DFT results

DFT (r2SCAN) predicts that Ru (P63/mmc) (under a constant hydrostatic pressure of 4 GPa, in shear on (0001) along [1-100], other stresses relaxed, stress and strain counted from the hydrostatic state) has a min. Ru-Ru distance at max. stress (neighbors defined at zero strain) of 2.53 Å and a largest separation of initially neighboring ruthenium atoms at the highest stress reached of 2.87 Å. r2SCAN+rVV10 predicts that the etch step PF3(g) → F (on 1 Hf) + PF2 (on 2 Hf and 1 O) (PF3 breaking its P-F bond) on clean m-HfO2(-111) (1.31 nm² cell) (remark: the path starts from an adduct) has a zero-point energy contribution to the adsorption energy prior to reaction of 0.03 eV. LC-ωPBE-D3(BJ)/SMD//B3LYP-D4 predicts that the cleavage of the Si–O bond by aqueous HF2⁻ in the SiF3-OSiF3 cluster model of SiO2 (3 further explicit waters, etchant at 1 mol/L, associative path) (remark: this method missed its lab check) has a ΔG of the reactant complex vs. separated reactants (25 °C) of 13.4 kJ mol⁻¹, a Gibbs free energy of the first intermediate (adduct) relative to the separated reactants at 25 °C of -19.6 kJ mol⁻¹, a Gibbs free energy change from the free reactants to the second transition state (formation of the Si–F bond and 4 hydrogen transfers) at 25 °C of 2.5 kJ mol⁻¹, a ΔG of the second intermediate vs. separated reactants (adduct, 25 °C) of -46.9 kJ mol⁻¹, a ΔG(separated reactants → Si-O cleavage TS3) at 25 °C of -19.6 kJ mol⁻¹ and a Gibbs energy of the third reaction intermediate (adduct) minus the summed Gibbs energies of the individual reactants at 25 °C of -32.8 kJ mol⁻¹. r2SCAN with spin–orbit coupling gives TiAl3-type TaNi3 (r2SCAN structure) a product of bulk resistivity and electron mean free path for current along a, with constant mean free path of 12.7 ×10⁻¹⁶ Ω m², a ρ₀λ product along c (constant mean free path approximation) of 15.1 ×10⁻¹⁶ Ω m² and a constant-mean-free-path ρλ (harmonic mean over the three principal axes) of 13.4 ×10⁻¹⁶ Ω m². DD-RSH-CAM gives O-site C (C_O) in tetragonal HfSiO4 (hafnium(IV) silicate) (I41/amd) a (4+/0) transition level above the valence band of 3.88 eV, a (4+/0) transition level below the conduction band of 4.98 eV, a (0/-) acceptor level above the valence band of 4.74 eV, a (0/-) acceptor level below the conduction band of 4.12 eV, a (-/2-) double acceptor level above the valence band of 5.86 eV and a (-/2-) double acceptor level below the conduction band of 3.00 eV. r2SCAN ΔSCF gives an As vacancy defect (Vac_As) in AlAs (aluminium arsenide) (charge +1, atom: As with 4 Al at 2.45 to 2.49 Å, 4.0 Å from the defect) (remark: such values missed their lab check) a ΔBE(As 3d) vs. defect-free bulk of 0.32 eV, an initial-state contribution to the As 3d core-level shift relative to the perfect crystal of 0.39 eV and a final-state term of the As 3d CLS (referenced to the defect-free bulk) of -0.07 eV. PBE0-D3(BJ)//ωB97X-D3(BJ) gives the gas-phase dissociative ionization e⁻ + AuMe(CNMe) → Au(CNMe) + CH3⁺ + 2 e⁻ (CNMe: methyl isocyanide) (remark: not checked against measurements) a thermodynamic threshold (T = 0 K) of 13.44 eV. r2SCAN with semicore states gives an O atom (bonded to 1 In and 3 Zn at 1.91 to 2.12 Å) in amorphous In-Ga-Zn oxide (In:Ga:Zn = 5:1:3) (defect-free, quenched sample 1) (remark: such values missed their lab check; a learned potential made the glass) a ¹⁷O quadrupole coupling C_Q (eQV_zz/h) of 2.12 MHz. DFT (r2SCAN) gives an O atom (bonded to 3 In; 2.90 Å from the defect) at interstitial H (charge -1; as H on metal; nearest metals In at 1.7 Å, Ga at 2.9 Å, In at 3.0 Å, In at 3.4 Å and In at 3.4 Å) in amorphous oxide with a metal composition of In:Ga:Zn = 3:1:2 (remark: such values missed their lab check; a learned potential made the glass; usually not the lowest form at this charge) a ¹⁷O quadrupole coupling C_Q (eQV_zz/h) of 3.88 MHz and a quadrupolar asymmetry parameter ηQ of 0.86. ωB97X-D3(BJ) gives the gas-phase oxidative addition Ru(C2H5)Cp(CO) + SiH2Cl2 → RuH(SiHCl2)(C2H5)Cp(CO) (remark: the bond is only partly broken in the product) a ΔSr(T = 298 K, P = 1 bar) of -181.1 J/(mol K) and a zero-point energy difference (products minus reactants) of 11.2 kJ mol⁻¹. r2SCAN with spin–orbit coupling + Boltzmann transport with a constant mean free path predicts that tetragonal PdTeI (P42/mmc) (r2SCAN structure) (remark: the same calculation in r2SCAN missed its lab check; without dispersion, so weakly bound layers or chains may lie too far apart; so anisotropic that a polycrystal's value can lie far from the mean; numerically unsure, as it hardly conducts in one direction) has a low-field ordinary Hall constant at 295 K for a field applied along the a direction (positive if hole-like) of -4.77 ×10⁻¹⁰ m³/C, a low-field ordinary RH (295 K, H ∥ c) of -197 ×10⁻¹⁰ m³/C and a directional mean of the ordinary Hall coefficient for ωcτ ≪ 1 at 295 K (RH < 0 for electrons) of -69.0 ×10⁻¹⁰ m³/C. rev-vdW-DF2 gives the elementary step Ni(cyclo[C(CHCH3)CHCHCHCH])(ads) → Ni(ads) + cyclo[C(CHCH3)CHCHCHCH](ads) on the Ni(111) surface (remark: this method missed its lab check) an activation energy from the adsorbed reactant of 0.34 eV. scalar-relativistic PBE0 predicts that an isolated pair of neutral Ar and Cs atoms (lowest electronic state found, relative to the separate atoms) (remark: not checked against measurements) has a pair interaction energy at an interatomic distance of 0.25 Å of 10140.7 eV, a pair interaction energy at an interatomic distance of 0.3 Å of 6650.1 eV, a pair interaction energy at an interatomic distance of 0.35 Å of 4485.7 eV, a pair interaction energy at an interatomic distance of 0.4 Å of 3154.7 eV, a pair interaction energy at an interatomic distance of 0.45 Å of 2301.7 eV and a pair interaction energy at an interatomic distance of 0.5 Å of 1729.8 eV. r2SCAN+rVV10 gives the reaction O-SiH(NMe2)2* → O-SiH2(NMe2)* + MeN=CH2 (β-hydride elimination; following O-H* + SiH(NMe2)3 → O-SiH(NMe2)2* + HNMe2; the grafted Si is bonded to one O of the surface) on hydroxylated α-cristobalite SiO2(101) with 4.9 single silanols per nm² (1.63 nm² cell) a net charge of the reacting Si atom from Bader analysis of the transition state of 3.05 e, a net charge of the reacting N atom from Bader analysis of the transition state of -1.23 e, a net charge of the reacting C atom from Bader analysis of the transition state of 0.48 e and a net charge of the reacting H atom from Bader analysis of the transition state of -0.44 e. ωB97X-D3(BJ) gives gaseous B(vinyl)2 (name: divinylboron) a centre-to-ligand B–C distance of 1.465 Å and a θ(C–B–C) of 180 °. scalar-relativistic r2SCAN gives a neutral Ne atom interacting with a neutral Xe atom in vacuum (lowest electronic state found) an energy spacing of the two most stable electronic configurations identified at an interatomic distance of 0.2 Å of 0.30 eV, an energy spacing of the two most stable electronic configurations identified at an interatomic distance of 0.25 Å of 0.81 eV, an energy spacing of the two most stable electronic configurations identified at an interatomic distance of 0.4 Å of 0.02 eV, an energy spacing of the two most stable electronic configurations identified at an interatomic distance of 0.45 Å of 0.01 eV, an energy spacing of the two most stable electronic configurations identified at an interatomic distance of 0.5 Å of 0.30 eV and an energy spacing of the two most stable electronic configurations identified at an interatomic distance of 0.6 Å of 0.21 eV.